First-principles data

At the HSE06 on r²SCAN geometries level, a Ga atom (bonded to 5 O; 3.82 Å from the defect) at interstitial H (charge -1; as H on metal; nearest metals Ga at 1.7 Å, Zn at 1.8 Å, Ga at 2.9 Å, Zn at 2.9 Å and Ga at 3.2 Å) in amorphous InGaZnO$_4$ (a-InGaZnO$_4$) (remark: such values missed their lab check; a learned potential made the glass; usually not the lowest form at this charge) shows a ⁷¹Ga QCC (C_Q) of 27.4 MHz.